Calculated properties

Compound; Theory; Remark; Result
Ga₂AsSb (001)–V₃Si interface; r2SCAN; -; energy per unit interface area 1.17 J/m^2
film of Al₂O₃ on InP; r2SCAN with hybrid band edges; "a learned potential made the glass; this method failed its lab check"; "CBO (barrier for electrons) 2.929 eV; VBO (barrier for holes) 2.992 eV"
TaSi2 on BP(001); r2SCAN; -; energy per unit interface area 1.92 J/m^2
HfIr₃ (100)/CdZnTe₂ (001) [zincblende (100)] interface; r2SCAN+rVV10 with HSE06 band edges; this method failed a lab check: a barrier's change between two metals on one substrate; "barrier height ΦBn 1.05 eV; barrier height ΦBp 0.48 eV"
WSi₂ (001)/AlInAs₂ (100) [zincblende (110)] stack; r2SCAN+rVV10; -; "d_min (film–substrate) 2.34 Å; interfacial dipole shift -0.07 eV"
fcc Co (111)/SrZnO₂ (001) interface; r2SCAN+rVV10 with HSE06 band edges; this method failed a lab check: a barrier's change between two metals on one substrate; "barrier height ΦBn 0.80 eV; barrier height ΦBp 3.06 eV"
diamond (110)–RhGa interface; r2SCAN; -; energy per unit interface area 4.15 J/m^2
O-terminated diamond (001)–NbTe₂ interface; r2SCAN with HSE06 band edges; this method failed its lab check; "barrier height ΦBn 2.06 eV; barrier height ΦBp 3.23 eV"